At the r2SCAN+rVV10 level, the reaction C (adatom) + Si (top layer) → C (top layer) + Si (adatom) (incorporation of an adatom) on clean Si(001)-2×1, strained by +1.5% in its plane (2.44 nm² cell) (remark: a bare dimer is flat rather than buckled in some state; on this stretched face a flat dimer may be lower) shows an average C adatom–substrate bond length of 1.82 Å and an average C–host bond length for C in the top layer of 1.86 Å.
According to rev-vdW-DF2, K adatom defect on a suspended 1T-HfS2 monolayer (remark: a shallow level, mostly set by the cell's size; depends on the cell's size; such values missed their lab check) has a (+1/0) defect level above the top of the valence band of 1.01 eV, a (+1/0) defect level below the bottom of the conduction band of 0.21 eV and an ε(+1/0) vs. vacuum of -5.51 eV.
According to ωB97X-D3(BJ), gaseous In(NH3)⁻ (triplet, in loosely held pieces, anion of: ammineindium) has an indium–nitrogen distance of 3.346 Å.
According to r²SCAN, oxygen vacancy with incorporated nitrogen near the interface between amorphous SiO2 and the amorphous InGaZnO4 beneath it (a-InGaZnO4 side of interface 1, d = 6.4 Å) (remark: one site in one model; a metastable level in HSE06; the glass itself may hold the carrier; includes a wider rearrangement of the stack; the same calculation in HSE06 missed its lab check) has a +2/+1 CTL referenced to the VBM of amorphous InGaZnO4 of 1.47 eV and a +1/0 CTL referenced to the VBM of amorphous InGaZnO4 of 1.03 eV.
According to PBEsol ΔSCF on r2SCAN+rVV10 geometries, a surface Ni atom (bonded to 4 Si, and to F of the adsorbate; 0.1 Å above the adsorbate-free surface's top heavy atom) beside intact adsorbed MoF6 on pristine NiSi(010) in the Pnma setting with b as the smallest lattice parameter (adsorption density 0.89 nm⁻²) (remark: its lab check passed, but had no case like this; the thin slab distorts; the surface is metastable, as it has a lower form; partly dissociated, with a bond stretched by over 18%; at best metastable, as a reacted form is lower) has a Ni 2p3/2 binding energy shift relative to the substrate peak of -0.94 eV.
According to detailed balance with unit sticking on rev-vdW-DF2, IrF6 on Ir(211) (remark: this method missed its lab check on binding energies; some starts fell apart, so it may be short-lived) has a log10 of the thermal desorption rate constant k_des in s⁻¹ at 200 °C of -14.2, a log10 of the thermal desorption rate constant k_des in s⁻¹ at 300 °C of -8.9 and a log10 of the thermal desorption rate constant k_des in s⁻¹ at 400 °C of -5.2.
At the r2SCAN+rVV10 level, one HF molecule in SiO2 glass with six Si atoms per OH group (represented by Si36O75H6) (transition-state structure in the ring of 9 Si and 9 O forming one cell's limiting constriction, whose centre lies 2.14 Å from the nearest atom of the undistorted network, shortest contact 1.54 Å from guest H to host O) (remark: the glass is a bond-switching model) shows a net AIM charge on the molecule of -0.05 e, an internuclear distance of the molecule's bond of 0.969 Å, a largest shift in position of a host atom of 1.28 Å and an E_strain (glass) of 0.51 eV.
At the transition-state theory on RPBE//r2SCAN+rVV10 level, the etch step (*O)3Si(OH) + HF(g) + HF(g) → (*O)2SiF(OH) + *OH + HF(g) (HF breaking the Si-O back bond, with a second HF as the proton's relay) on amorphous SiO2 surface with 1.4 free OH/nm² (Si site with initial Si-O bond lengths of 1.62, 1.64, 1.64 and 1.66 Å, cleavage of the 1.66 Å bond, 1.45 nm² surface cell) (remark: r2SCAN+rVV10 missed its lab check on barriers; a higher saddle may lie on the way; one patch of a glass that a learned potential made; one site of one small amorphous model; other bonds change too; the surface is metastable, as it has a lower form) shows a log10 of the elementary-step rate constant in s⁻¹ from the adsorbed state at T = 25 °C of -9.7, a log10 of the elementary-step rate constant in s⁻¹ from the adsorbed state at T = 250 °C of -0.6 and a log10 of the elementary-step rate constant in s⁻¹ from the adsorbed state at T = 600 °C of 4.2.